DFT results

PBE+D3(BJ) gives HfTiMo2S4Te4 (space group P3m1) (remark: doubtful: the cell and its end members may not have kept one structure) an energy of mixing from TiMoS2Te2 and HfMoS2Te2 in the P3m1 structure of 1.924 meV/atom.